Ba2ZrTiO6 (space group #123), uniaxial strain ∥ [110]: -1%; DFT (LDA); elastic strain energy: 1.223 meV atom⁻¹; σ (uniaxial, tension positive): -2.743 GPa
Ba2BiNbO6 (space group P4/mmm); PW91; N(E) within ~0.2 eV of EF: 0.108 states/eV per atom